ZnO (space group P63mc) doped with 2.6×10²¹ cm⁻³ Mn (6.25% of the Zn sublattice), neutral dopants in a periodic supercell, undoped r2SCAN lattice parameters, without SOC by HSE06 on r2SCAN geometries (remark: not checked against measurements) -> calculated undoped host band gap 2.514 eV, calculated energy gap between the highest occupied and lowest unoccupied bands of the doped cell on the k-point mesh 1.607 eV
SiO2/Si3N4 stack, Si atom (bonded to 1 O at 1.71 Å, 3 N at 1.75 to 1.81 Å and 1 Se at 2.44 Å; bonded to the added Se; 2.0 Å into the amorphous Si3N4 from the interface) at an N dangling bond (backed by two Si) with Se in place of the N (charge -2; 3.7 Å into the amorphous Si3N4 from the interface) in a stack by HSE06 ΔSCF (remark: atoms' shifts narrowly missed their lab check; one small model of the interface; atoms move off their sites; the frozen core made Si's shifts 12% too large in test molecules) -> Si 2p core-level shift with respect to the mean binding energy in the interior of a-Si3N4 without the defect -1.54 eV